Computed values

When CuF₆FeLi₂ (space group P1, no. 1) is calculated with r²SCAN+U, the theoretical density is 3.89 g/cm³ and the energy relative to competing phases is 38 meV atom⁻¹.

When Ga₄NbZr₇ (space group P3̄m1, no. 164) is calculated with DFT (PBEsol), the E_f is -0.48 eV per atom.